{"formula": "Ge3Ir4La2Ti", "sg": "P-4m2", "case": "neutral interstitial Ir (Ir_i), 30-atom simulation cell", "xc": "AM05", "DOS near EF (about ±0.4 eV) [states/eV per atom]": 0.553}
{"formula": "CV3Zr3", "sg": "Fd-3m", "xc": "DFT (PBEsol)", "formation enthalpy [eV atom⁻¹]": -0.23}